DFT results

An O atom (bonded to 2 Ga and 1 Zn; 3.02 Å from the defect) at interstitial H (charge +1; as a hydroxyl; nearest metals Ga at 2.3 Å, Zn at 2.5 Å, Zn at 2.5 Å, Ga at 2.9 Å and Ga at 3.1 Å) in amorphous GaZnO_x (Ga/Zn = 2/1) was studied in r2SCAN (remark: not checked against measurements; a learned potential made the glass; without the cell's charged background, about 0.2 eV higher per unit of positive charge; with the core hole its sign may differ), where its initial-state contribution to the O 1s binding energy shift from the average over O atoms in the defect-free film equals 0.15 eV and its initial-state O 1s core-level binding energy shift relative to the same atom in the defect-free structure equals 0.09 eV.